Calculated properties

Calculations on the Vac_Te defect in AgZn2AlTe4 (silver zinc aluminum telluride) in I-42m (in the growth regime where the defect forms most readily) with r2SCAN+rVV10 with HSE06 band edges yield a midgap formation energy of 2.42 eV.
Calculations on the C_P defect in zincblende AlP (in the growth regime where the defect forms most readily) with r2SCAN with HSE06 band edges yield a midgap formation energy of 1.22 eV.
With r2SCAN with HSE06 band edges, we obtain for the H_i defect in Ca2SnO4 (calcium tin oxide) in Pbam (in the growth regime where the defect forms most readily) a midgap formation energy of 0.56 eV.
With r2SCAN+rVV10 with HSE06 band edges, we obtain for F on S's site in BaS2 in C2/c (in the growth that favours it most) (remark: further charges may be stable) a midgap formation energy of 1.30 eV.
With r2SCAN+rVV10 with HSE06 band edges, we obtain for Dy on In's site in InAsS3 in Pnma (in the growth that favours it most) a midgap formation energy of 0.59 eV.
With r2SCAN with HSE06 band edges, we obtain for Zn on Si's site in Ag2ZnSiS4 in Pc (in the growth that favours it most) (remark: further charges may be stable) a midgap formation energy of 1.12 eV.
With r2SCAN+rVV10 with HSE06 band edges, we obtain for Cl on S's site in Al4(P2S6)3 in C2 (site 4c at 0.08 0.02 0.76, in the growth that favours it most) (remark: further charges may be stable) a midgap formation energy of 1.27 eV.
Calculations on the N_P defect in HgP2 (mercury phosphide) in Pna2_1 (4a site (0.01, 0.73, 0.15), most favorable growth conditions for the defect) with r2SCAN with HSE06 band edges (remark: further charges may be stable) yield a midgap formation energy of 1.87 eV.
With r2SCAN with HSE06 band edges, we obtain for P on Si's site in chalcopyrite ZnSiAs2 in I-42d (in the growth that favours it most) a midgap formation energy of 1.19 eV.
Calculations on the Vac_Sr defect in Sr3ZnPtO6 (strontium zinc platinum oxide) in R-3c (in the growth regime where the defect forms most readily) with r2SCAN with HSE06 band edges (remark: further charges may be stable) yield a midgap formation energy of 0.27 eV.
With r2SCAN+rVV10 with HSE06 band edges, we obtain for Ag vacancy in TlAgTe in Pnma (in the growth that favours it most) a midgap formation energy of -0.11 eV.
With r2SCAN with HSE06 band edges, we obtain for the Cu_i defect in 2H-CuScO2 in P6_3/mmc (in the growth regime where the defect forms most readily) (remark: further charges may be stable) a midgap formation energy of 2.29 eV.